First-principles data

r2SCAN gives CsSr$_{2}$PaO$_{5}$ (Immm, No. 71) a calculated energy band gap of 3.78 eV.

r²SCAN shifted to the HSE06 gap predicts that CaTaF$_{7}$ (P2$_{1}$/m, No. 11) has a refractive index along the b axis at 589 nm of 1.58, a n (E ∥ a, λ = 589 nm) of 1.58 and a refractive index at 589 nm normal to the ab plane of 1.59.

r2SCAN predicts that BaHfRuO6 (P312) has an average Bader volume per Ba atom of 25.9 Å³, an average Bader volume per Hf atom of 10.2 Å³, an average Bader volume per Ru atom of 9.4 Å³ and an average Bader volume per O atom of 15.9 Å³.

r²SCAN+U predicts that Ba$_{2}$FeWO$_{6}$ (R$\bar{3}$m, No. 166) has an energy above the convex hull of 41 meV per atom and a calculated density of 7.24 g cm⁻³.

r2SCAN predicts that NaAgS$_{2}$O$_{3}$·H$_{2}$O (Pc, No. 7) has an electron density-of-states effective mass of 0.48 m₀, an effective density of states for electrons at T = 300 K of 8.3e+18 cm^-3, a gap to the next-higher conduction band of 0.23 eV, a hole effective mass of 1.9 m₀, a DOS effective mass m*$_{DOS}$ (holes) of 3.0 m₀ and an effective valence band density of states (300 K) of 1.3e+20 cm^-3.

r2SCAN gives TiVPd14 (P4/mmm) an on-site magnetic moment m_V of 1.47 Bohr magnetons.

r2SCAN gives ScZnGa$_{6}$ (Cmmm, No. 65) a Sc 3d contribution to N(E$_{F}$) in states per eV per Sc atom of 0.50, a Zn 3d contribution to N(E$_{F}$) in states per eV per Zn atom of 0.012, a Ga 4s contribution to N(E$_{F}$) in states per eV per Ga atom of 0.095 and a Ga 4p contribution to N(E$_{F}$) in states per eV per Ga atom of 0.23.

r2SCAN predicts that Yb$_{2}$Te$_{4}$O$_{11}$ (C2/c, No. 15) has a G-modulus of 42.3 GPa, an elastic modulus of 104 GPa, a ν of 0.23, a calculated density of 7.09 g cm⁻³, a hydrostatic bulk modulus of 57.7 GPa and a universal elastic anisotropy index of 1.1.

r²SCAN+rVV10 gives C10H16Cl3N5Os (C2/c) a valence-band hole effective mass at an angle of 14° to a of 14 m₀ and a hole mass 14° off the ab-plane normal of 29 m₀.

r²SCAN+rVV10 predicts that La3As2Te (P-3m1) has a bulk elastic modulus of 68 GPa.

r2SCAN gives NiSn$_{4}$ (Ccce, No. 68) an Im ε$_{inter}$ at ħω = 0.5 eV of 80, an Im ε$_{inter}$ at ħω = 0.75 eV of 71, an Im ε$_{inter}$ at ħω = 1 eV of 59, an Im ε$_{inter}$ at ħω = 1.25 eV of 52, an Im ε$_{inter}$ at ħω = 1.5 eV of 54 and an Im ε$_{inter}$ at ħω = 2 eV of 36.

r2SCAN predicts that Ca$_{5}$Ga$_{3}$ (I4/mcm, No. 140) has a net magnetization of 0.009 T and an electron spin polarisation at ε$_{F}$ of 12 %.

r2SCAN predicts that Co$_{3}$Zn$_{2}$Ga$_{2}$ (R$\bar{3}$m, No. 166) has a Ga quadrupolar coupling constant C$_{Q}$ (absolute value) of 25.8 MHz and a maximum gallium nuclear quadrupole resonance (NQR) frequency of 12.9 MHz.

r²SCAN+rVV10 gives Li$_{2}$PbTcCl$_{8}$ (P$\bar{1}$, No. 2) a barycentre of the filled part of the Cl 3p band referenced to the valence band edge E$_{v}$ of -2.15 eV.

r2SCAN gives La$_{2}$Rh$_{4}$Sn$_{3}$As (P$\bar{4}$m2, No. 115) a plasma energy of 3.54 eV, a Fermi velocity v$_{F}$ (rms) of 4.52 ×10⁵ m/s, a ρ$_{0λ}$ product of 18.5 ×10⁻¹⁶ Ω m², a lowest Drude plasma frequency of 2.35 eV, a largest principal value of ω$_{p}$ of 4.00 eV and an electrical resistivity times electron mean free path (ρ·λ) for transport along the best axis of 14.3 ×10⁻¹⁶ Ω m².

r²SCAN+U gives Ce$_{4}$NbO$_{10}$ (R$\bar{3}$m, No. 166) an average Bader volume per Ce atom of 15.2 Å³, an average Bader volume per Nb atom of 9.3 Å³ and an average Bader volume per O atom of 12.4 Å³.

r2SCAN predicts that Y$_{3}$Rh$_{8}$Bi (R3m, No. 160) has a real part of the dielectric constant at a wavelength of 633 nm of -9.5 and an imaginary permittivity ε″ at 633 nm of 24.

r2SCAN gives Ba2Pt3Ga5 (Ibam) a Fermi-level DOS including spin-orbit effects of 0.38 per eV per atom.

r2SCAN gives Ba6O3NF2 (C2/m) a V/N of 21.7 A^3/atom.

r2SCAN predicts that pyrite-type GeN2 (Pa-3) has an average Bader volume per Ge atom of 7.1 Å³ and an average Bader volume per N atom of 9.2 Å³.

r2SCAN predicts that YCu5Al (Pnma) has a plasma energy of 3.79 eV, a Fermi velocity v$_{F}$ (rms) of 4.14 ×10⁵ m/s, a ρ$_{0λ}$ product of 15.3 ×10⁻¹⁶ Ω m², a lowest Drude plasma frequency of 3.50 eV, a largest principal value of ω$_{p}$ of 4.12 eV and an electrical resistivity times electron mean free path (ρ·λ) for transport along the best axis of 12.6 ×10⁻¹⁶ Ω m².

r2SCAN predicts that Y$_{2}$Zn$_{3}$Ga (Pmm2, No. 25) has a bulk elastic modulus of 78 GPa.

r²SCAN+rVV10 gives Ba$_{6}$TeSe$_{3}$Cl$_{2}$ (C2/m, No. 12) an average Bader volume per Ba atom of 29.8 Å³, an average Bader volume per Te atom of 52.6 Å³, an average Bader volume per Se atom of 42.0 Å³ and an average Bader volume per Cl atom of 35.3 Å³.

r2SCAN gives LaNiZn11 (C2/m) a La 5d contribution to N(E$_{F}$) in states per eV per La atom of 0.94, a La 4f contribution to N(E$_{F}$) in states per eV per La atom of 0.086, a Ni 3d contribution to N(E$_{F}$) in states per eV per Ni atom of 0.76 and a Zn 3d contribution to N(E$_{F}$) in states per eV per Zn atom of 0.008.

r²SCAN+rVV10 shifted to the HSE06 gap predicts that AuSnSbTe$_{3}$ (P2$_{1}$/m, No. 11) has a calculated E$_{onset}$ − E$_{g}$ of 0.30 eV, a photon energy hν at the 10 per micron onset of direct absorption of 1.20 eV, an α$_{direct}$ at λ = 589 nm of 78 per μm and an ideal solar conversion efficiency of a 0.5 micron thick PV cell without phonon-assisted absorption of 15.1 %.

r2SCAN predicts that Ti$_{2}$Pt$_{3}$Cu$_{4}$ (C2/m, No. 12) has a heat of formation of -0.54 eV/atom.

r2SCAN predicts that Ti$_{2}$CuAl$_{3}$ (R$\bar{3}$m, No. 166) has a bulk elastic modulus of 127 GPa.

r2SCAN predicts that CaYCuSe$_{3}$ (P2$_{1}$/m, No. 11) has an energy spacing of the two uppermost valence bands of 0.26 eV.

r²SCAN+U+rVV10 predicts that FeSbO$_{2}$Br (P2$_{1}$, No. 4) has a spacing between the uppermost valence band and the next one of like spin of 0.32 eV.

r2SCAN gives TaPd$_{6}$Ga (P4/mmm, No. 123) a volume-normalised absorption cross-section of a small spherical particle in water over 400–700 nm of 9.3 μm²/μm³ and a volume-normalised absorption cross-section of a small spherical particle in water over 700–1350 nm of 2.2 μm²/μm³.

r2SCAN gives HfTi8 (I4/mmm) an Im ε$_{inter}$ at ħω = 0.5 eV of 26, an Im ε$_{inter}$ at ħω = 0.75 eV of 30, an Im ε$_{inter}$ at ħω = 1 eV of 37, an Im ε$_{inter}$ at ħω = 1.25 eV of 33, an Im ε$_{inter}$ at ħω = 1.5 eV of 24 and an Im ε$_{inter}$ at ħω = 2 eV of 16.

r2SCAN gives BaIrSbO$_{6}$ (P312, No. 149) a magnitude of the spin contribution to the iridium magnetic moment in the presence of SOC of 0.81 Bohr magnetons.